Calculated properties

Within TASK, CoPdAs (P4/nmm) is found to have a density of states within about 0.2 eV of the Fermi level of 0.203 states/eV per atom.

Within r2SCAN, La2AuCdSi2 (P-6m2) is found to have a density of 7.328 g/cm³, a mean distance to the nearest neighbour of 2.786 Å, a lattice constant a of 4.405 Å, a lattice constant c of 8.677 Å and a mean distance from the Cd site to its 3 nearest neighbours of 2.543 Å.

TiSnSe4O12 (P-1) was studied in PBEsol, where its hole mass (harmonic mean over directions) equals 2.301 m_e.

Ti5Nb (Amm2) (-1% uniaxial strain along [001]) was studied in r2SCAN, where its longest distance from Nb to its first shell of neighbours equals 3.618 Å and its mean transverse strain equals 0.355 %.

Ti6IrBi (Pm-3) was studied in HSE06 (remark: without LO-TO splitting), where its highest zone-center phonon equals 347 cm-1.

PdHgF6 (R-3) was studied in PBEsol, where its static dielectric constant equals 7.6.

tetragonal Pb4SnS3Se2 (I4/mmm, #139) was studied in PET-MAD-S 1.6 (machine-learned potential), where its elastic constant C44 equals 14.31 GPa, its Poisson's ratio (Hill average) equals 0.290, its longitudinal speed of sound in a polycrystal equals 3.430 km/s, its transverse speed of sound in a polycrystal equals 1.864 km/s and its elastic Debye temperature equals 205.0 K.

Within PBEsol, CsHgN3O6 (R3) (-1.5% biaxial strain in the (0001) plane) (remark: doubtful: two programs disagree under PBEsol) is found to have an electron effective mass of 0.38 m_e.

tetragonal UAsSe (I4/mmm, #139) was studied in PBEsol, where its transverse speed of sound in a polycrystal equals 2.269 km/s and its elastic Debye temperature equals 273.1 K.

Within HSE06, monoclinic TiNb4 (C2/m, #12) is found to have a lowest optical phonon at the zone centre (negative if imaginary) of 71.21 cm⁻¹.

Within LDA, monoclinic MnRuCl6 (C2/m, #12) is found to have a density of states within about 0.2 eV of the Fermi level of 0.750 states/eV per atom, a spin polarisation near the Fermi level of -18.27 % and a largest spin moment on one atom of 4.234 μB.

Sc3Co2Ga (P4/mmm) (spins ferromagnetic) was studied in BEEF-vdW, where its volume equals 16.7 Å³/atom.

trigonal Li2NbF6 (P-31m, #162) was studied in WC, where its bulk modulus equals 58 GPa.

Ag3P11 (Cm) (+2% biaxial strain in the (100) plane) was studied in PBEsol, where its median energy of the optical transitions equals 3.529 eV, its energy relative to the unstrained cell equals 5.771 meV/atom and its mean in-plane stress, positive in tension equals 2.333 GPa.

Within PBEsol, ScAg2InS4 (P2/m) is found to have a volume of 22.9 Å³/atom.

Hf3ZrC2 (Pm) was studied in WC (remark: doubtful: it includes the strain energy of another functional's geometry), where its formation energy equals -0.73 eV/atom.

ZrScZn4 (P63mc) was studied in r2SCAN, where its formation energy equals -0.34 eV/atom.

Within r²SCAN+SOC, trigonal HfZr3Pb2As2 (P3m1, #156) is found to have a volume of 22.7 Å³/atom.

Within HSE06, rhombohedral PbZn6Te7 (R3m, #160) (on the lattice of CdZn6Te7) is found to have a computed smallest direct gap of 1.752 eV.

Within PBEsol, tetragonal TaSn (I4/mmm, #139) is found to have a density of states within about 0.2 eV of the Fermi level of 0.759 states/eV per atom and a mean Fermi velocity of 4.054 10⁵ m/s.

IrCu15 (P-6m2) was studied in HSE12s, where its density of states within about 0.4 eV of the Fermi level equals 0.287 states/eV per atom.

monoclinic RbLiPb2S3 (Cm, #8) was studied in r2SCAN (remark: doubtful: it relaxed to a cell whose proportions differ from the given one's by over 8%), where its computed band gap equals 1.97 eV.

ZnPd2In (Fm-3m) was studied in SevenNet-l3i5 (machine-learned potential), where its formation energy equals -0.52 eV/atom.

hexagonal HgScAu (P-62m, #189) was studied in r²SCAN-L, where its density of states within about 0.2 eV of the Fermi level equals 0.727 states/eV per atom.

orthorhombic Al4NAs3 (Amm2, #38) was studied in PBEsol, where its formation energy equals -0.43 eV/atom.

cubic K2TaBr6 (Fm-3m, #225) was studied in MS0, where its density of states within about 0.2 eV of the Fermi level equals 0.992 states/eV per atom.

cubic MnAu2Sn (Fm-3m, #225) was studied in PBEsol+DMFT, where its largest lasting moment of a d shell in the paramagnet equals 3.847 μB and its largest instantaneous moment of a d shell equals 3.921 μB.

Within TASK, monoclinic RbCrTe2 (C2/c, #15) is found to have a magnetic moment of 0.00 μB/atom.

monoclinic C14H10 (P2_1, #4) (at 1 GPa) was studied in r²SCANh, where its computed smallest direct gap equals 3.430 eV.

Within GAM, orthorhombic Mg2PbSnSe4 (Pmm2, #25) is found to have a hole mass (harmonic mean over directions) of 0.470 m_e.

trigonal Pt9LiAg2 (P-3m1, #164) (-1.6% biaxial strain in the (0001) plane) was studied in r2SCAN, where its computed band gap equals 0.00 eV.

Within HSEsol, L12 Pt3Ag (Pm-3m) (+1% uniaxial strain along [110]) is found to have a mean Fermi velocity of 6.680 10⁵ m/s.